Task: estimate the DFT-PBEsol result for ordered Cd0.5Hg0.5Se0.25Te0.75 (Pm).
Answer: E_form -0.27 eV atom⁻¹

Task: estimate the DFT-PBEsol result for Sr2BiTaO6 (Pmm2) (under an applied pressure of 2 GPa) (remark: doubtful).
Answer: direction-averaged hole mass mh (harmonic mean) 1.157 mₑ